First-principles data

According to ωB97M-V//r2SCAN+rVV10, the ligand transfer F* + Zn(C2H5)2 → C2H5* + ZnF(C2H5), which hands C2H5 to a top Ga atom (originally bonded to 3 F and 2 O) on fluorinated (010)-oriented beta-phase Ga₂O₃, fluorine areal density 11.6×10¹⁴ cm⁻² (in-plane supercell area: 1.37 nm2) (remark: not checked against measurements; the surface is metastable, as it has a lower form) has a net reaction energy including product desorption, relative to the separated reactants, for the lowest-energy surface form found of -0.26 eV.
At the HSE06 hybrid DFT level, a Hf vacancy in hafnon (HfSiO₄) (charge +1, spin 1/2, about C1 symmetry, nucleus: Hf with 8 O at 2.05 to 2.38 Å, 2.34 Å from the atom with the most spin) (remark: the state is in doubt; the isotropic part lacks core polarization) shows a smallest-magnitude principal value of the ¹⁷⁷Hf hyperfine tensor of -11.6 MHz, a ¹⁷⁷Hf HFC principal value A_ii (second largest in magnitude) of -12.0 MHz and a principal component of A(¹⁷⁷Hf) with the largest absolute value of -13.5 MHz.
At the r2SCAN on HSE06 geometries level, a substitutional C impurity at the Al site adjacent to a substitutional N impurity at the O site in α-Al₂O₃ (charge -1, spin 1/2, about C1 symmetry, nucleus: Al with 5 O at 1.87 to 1.99 Å and 1 N at 2.01 Å, 2.87 Å from the atom with the most spin) (remark: this charge is never the stable one; the sign means little, as η is near 1) shows an aluminum-27 nuclear quadrupole coupling eQV_zz/h of -3.23 MHz.
At the HSE06 hybrid DFT level, La on Sr's site in cubic SrTiO3 (Pm-3m) (with the pure elements as reservoirs) (remark: a hybrid suits this metal reservoir poorly; not checked against measurements) shows a formation energy (E_F = E_g/2) of -2.65 eV, a preferred defect charge q with the electron chemical potential at mid-gap of 1 e and a formation energy at the VBM for charge state +1 of -4.31 eV.
According to r2SCAN meta-GGA, interstitially dissolved oxygen at the asymmetric 22° boundary between (10 -9 -1 7) and (5 -11 6 7) facing planes in hcp ruthenium (number 85 of 136 candidate sites, most stable first, ranked by a machine-learned force field, solute areal density 0.84 nm⁻²) (remark: not checked against measurements) has a segregation energy relative to the most stable bulk Ru site (negative = bound) of -0.94 eV.
At the optB88-vdW//rev-vdW-DF2 level, the reaction Rh(hfac)(CO)2* + O* → Rh(CF3C(O)CC(CF3)O)(CO)2* + OH* on Rh(211) (hfac: hexafluoroacetylacetonate) (remark: this method puts whole depositions too far uphill) shows a reaction energy with each species adsorbed separately of -0.21 eV.
At the RPBE//rev-vdW-DF2 level, Cp(ads) + O(ads) → cyclo[CCHCHCHCH](ads) + OH(ads) on the Mo(111) surface (remark: not checked against measurements) shows a reaction energy with each species adsorbed separately of 0.50 eV.
According to B3LYP-D4/C-PCM, the second transition state in the aqueous cleavage of the Si-N bond of Si(NHSiH3)2F-NHSiH3 (a cluster model of silicon nitride) by HF with acetic acid (3 further explicit waters, etchant at 1 mol/L, its parts already together, associative path; at this point: H transfer) has a length of the Si–N bond to the leaving group of 1.731 angstrom and an absolute value of the imaginary frequency of 393 cm⁻¹.
At the DFT (PBEsol) level, Pca21-phase HfO₂ in which Ce fills adjacent cation planes normal to a in turn, on 12.5% of the cation sites (uniform switching with interconversion of polar and spacer layers, Hf₂₈Ce₄O₆₄ supercell, no external stress) (remark: not checked against measurements; another path to the same state is lower) shows a switching barrier E_b of 83.8 meV per formula unit.
According to a mean-field microkinetic model on r2SCAN+rVV10//rev-vdW-DF2 (worse than guessing on published processes), thermal ALD of CoSi2 on Si-terminated CoSi2(111) from Co(EtCp)2, then SiH4, then H2 (doses: 10 Pa for 2 s then 100 Pa for 10 s then 100 Pa for 10 s, with 5 s purges) (remark: this model missed its lab check; growth from the precursor alone may be false; the model has no sink for the precursor's carbon, so any that stays limits growth; no growth of CoSi2, with solid SiC favoured; that may be false, as this functional puts deposition too far uphill) has a net areal density of Co atoms added per cycle at 100 °C of 0.00 atoms/nm², a net areal density of Si atoms added per cycle at 100 °C of 0.00 atoms/nm², a net areal density of Co atoms added per cycle at 200 °C of 0.00 atoms/nm² and a net areal density of Si atoms added per cycle at 200 °C of 0.00 atoms/nm².
According to r2SCAN meta-GGA, an additional aluminum atom in the amorphous Ru₈₀P₂₀ matrix (largest interstitial voids as initial sites, relaxed, arithmetic mean over sites) (remark: not checked against measurements; a learned potential made the glass) has a solution energy with bulk aluminum as the reference state of -0.60 eV.
According to ωB97M-V//r2SCAN+rVV10, tricarbonyl(1,3-cyclohexadiene)ruthenium adsorbed on 4H-SiC(0001), with one OH on each top Si atom (coverage 1.02 per nm², intact) (remark: not checked against measurements; an idealized termination) has an energy of adsorption, negative when adsorption is favorable of -0.66 eV.